Fe7InN2 (space group P4/mmm) / MACE-MPA-0 (machine-learned potential) / mean atomic volume 11.2 Å³ per atom
Sr3Zn2Sn2 (space group Immm), biaxially strained by -3% in the (001) plane / DFT-PBEsol / mean atomic volume 29.0 Å³ per atom
HfRuI6 (space group P-31m) / rev-vdW-DF2 / single-crystal elastic constant C33 43.93 GPa / single-crystal elastic constant C44 7.29 GPa / Hill-averaged Poisson ratio 0.225
KNaSe (space group P4/nmm) / MS2 (remark: doubtful) / harmonic mean of the directional hole effective masses 1.475 m_0
C6H6N2O2Se (space group P-1) / r2SCAN+rVV10 / mean atomic volume 10.4 Å³ per atom
SrBi2O4 (space group C2/m) / DFT (LDA) (remark: doubtful: it includes the strain energy of another functional's geometry) / formation energy per atom -1.93 eV atom⁻¹
CaCo2P2 (space group I4/mmm) / DFT-r2SCAN / mean atomic volume 14.2 Å³ per atom
MoWO5 (space group C2/c) / MACE-MPA-0 (machine-learned potential) / mean atomic volume 12.8 Å³ per atom